Within r²SCAN, the (100) surface of Zr2TiO6 (P42/mnm) (7.1 Å film) is found to have a surface energy of 1.21 J/m2.

Within HISS, the OsSi2(110) surface (Cmce) (9.5 Å film) (remark: doubtful: it includes the strain energy of another functional's geometry) is found to have a surface energy of 1.97 J/m2.

Within HSE06, the (110) surface of RhNi3Si2 (Pmc21) (9.6 Å film) (remark: doubtful: it includes the strain energy of another functional's geometry) is found to have a surface energy of 2.60 J/m2.

the Pt3Cu(110) surface (P4/mmm) (5.8 Å film) was studied in MEAM (force field), where its surface energy equals 2.11 J/m2.

Within LDA, the ZrNi2In5(100) surface (I4/mmm) (4.3 Å film) (remark: doubtful: it includes the strain energy of another functional's geometry) is found to have a surface energy of 1.41 J/m2.

Within WC, the In4AlPSb4(100) surface (Imm2) (8.9 Å film) (remark: doubtful: it includes the strain energy of another functional's geometry) is found to have a surface energy of 0.47 J/m2.

Within PBEsol, the YbAg2Si2(100) surface (I4/mmm) (6.2 Å film) is found to have a surface energy of 1.38 J/m2.

Within HSE06, the Cs2SnCl6(10-10) surface (P-3m1) (18.7 Å film) is found to have a surface energy of 0.09 J/m2.